With r²SCAN+D4, we obtain for monoclinic Cu$_{2}$SiSe$_{3}$(010) (space group Cc) a surface energy of 0.51 J/m². With DFT-r2SCAN, we obtain for monoclinic strontium gallium arsenide Sr$_{3}$Ga$_{2}$As$_{4}$ (space group C2/c) a bulk modulus of 48 GPa. Calculations on trigonal Sb$_{2}$S (space group P$\bar{3}$m1) with r²SCAN+D4 (remark: only rough, in a semimetal) yield a ratio of the second-greatest to the greatest of the three principal plasma energies of 1. Calculations on cubic barium zirconium sulfide Ba$_{6}$ZrS$_{8}$ (space group Fm$\bar{3}$m) with Boltzmann equation in r²SCAN yield a share of the lattice thermal conductivity that is tunnelling between modes in r2SCAN at 300 K of 6.29 %, a ratio of the best direction's lattice thermal conductivity to the worst's at 300 K by the Boltzmann equation in r2SCAN of 1.00, a lattice thermal conductivity in its worst direction at 300 K by the Boltzmann equation in r2SCAN of 2.42 W/(m K), a mean width of the phonons, as a share of their frequency, in r2SCAN at 300 K of 2.9 % and a mean lattice thermal conductivity at 300 K by the Boltzmann equation in r2SCAN of 2.42 W/(m K). Calculations on delafossite AgScO2 (space group R-3m) (temperature: 300) with DFT-HSE06 yield a lattice thermal conductivity along c at 300 K by the Boltzmann equation in HSE06 of 32.86 W/(m K). Calculations on beta-K$_{2}$Hg$_{3}$Ge$_{2}$S$_{8}$ with DFT-r2SCAN yield an electronic permittivity by r2SCAN of 5.10. With r²SCAN+rVV10, we obtain for orthorhombic LiPrIn$_{2}$ intermetallic (space group Cmcm) (remark: 4f moments left out) a net moment of 0.00 μB per atom. Calculations on hexagonal LaRhSn intermetallic (space group P$\bar{6}$2m) with DFT-r2SCAN yield a density of 8.66 g/cm³, an energy above competing phases of -56 meV/atom, a cohesive energy of 5.15 eV/atom and a states at Fermi level of 0.83 per eV per atom.